Calculated properties

formula & space group & functional & increase in the most magnetic element's local moment at the surface [μ_B] \\
\hline
ScCoNiSn & F-43m, no. 216 & the study of a magnetic slab (r2SCAN) & -0.01 \\
L21 Rh2MnGe & - & the study of a magnetic slab (r2SCAN) & 0.31 \\
MnFe2Sn3 & Cmmm, no. 65 & the study of a magnetic slab (r2SCAN) & 0.34 \\
Mn2VGe & Fm-3m & the study of a magnetic slab (r2SCAN) & 0.34 \\